Calculated properties

Rb3Mn2Br7 (I4/mmm), neutral Rb vacancy (12-fold site), 24-atom cell, from the pure elements
functional: r2SCAN meta-GGA
remark: not the ground state
defect formation enthalpy ΔH_f: 4.32 eV

Mg2ScAu4Al (R-3m, #166), neutral Sc_Mg center, 32-atom cell, from the pure elements
functional: MACE-MPA-0 (machine-learned potential)
defect formation enthalpy ΔH_f: -0.39 eV

W2Re2SSe7 (P1), neutral W-on-Se antisite (site 3 of 7), 24-atom cell, from the pure elements
functional: DFT-LDA
remark: doubtful: it includes the strain energy of another functional's geometry
defect formation enthalpy ΔH_f: 4.65 eV

AgMnBr3 (C2/m, #12), neutral Mn_Ag center, 30-atom cell, from the pure elements
functional: DFT (PBEsol)
defect formation enthalpy ΔH_f: 0.96 eV

Mg7ZnO8 (Cm), neutral Mg vacancy (site 6 of 7), 32-atom cell, from the pure elements
functional: HSE06 hybrid DFT
defect formation enthalpy ΔH_f: 8.96 eV

Ni2AuAgSn4 (C2/m, #12), neutral V_Sn center (next to 1 Ag, 2 Au and 3 Ni), 32-atom cell, from the pure elements
functional: DFT (PBEsol)
defect formation enthalpy ΔH_f: 2.34 eV

SnGe3Si6 (I-4m2), neutral H interstitial, 30-atom cell, from the pure elements
functional: PET-MAD-S 1.6 (machine-learned potential)
defect formation enthalpy ΔH_f: 1.32 eV

GaAl3N2As2 (P3m1), neutral As vacancy (next to 4 Al), 32-atom cell, from the pure elements
functional: PET-OMat-S (machine-learned potential)
defect formation enthalpy ΔH_f: 1.39 eV

Pt7PdGe3Si5 (Pm, #6), neutral V_Pt center (next to 1 Ge, 4 Pt and 5 Si), 32-atom cell, from the pure elements
functional: r2SCAN meta-GGA
defect formation enthalpy ΔH_f: 1.93 eV

MgCd4S5 (I-4m2), neutral S vacancy (site 2 of 3), 30-atom cell, from the pure elements
functional: DFT (PBEsol)
defect formation enthalpy ΔH_f: 2.76 eV

Nb6WPt (I4/mmm), neutral Pt-on-W antisite, 32-atom cell, from the pure elements
functional: r2SCAN+SOC
defect formation enthalpy ΔH_f: -1.26 eV

MnPt8 (I4/mmm, #139), neutral Mn_Pt center (next to 2 Mn and 10 Pt), 27-atom cell, Pt-rich
functional: r2SCAN meta-GGA
defect formation enthalpy ΔH_f: 0.51 eV